Simulation summary

Formula & Space group & Case & Functional & Remark & ΔE relative to the P-3m1 ordered structure (0% unlike pairs) [meV atom⁻¹] \\
\hline
trigonal TiTaAlC & P-3m1, #164 & P-3m1 ordered phase, 17% dissimilar pairs & r²SCAN & doubtful: it includes the strain energy of another functional's geometry & -14.12 \\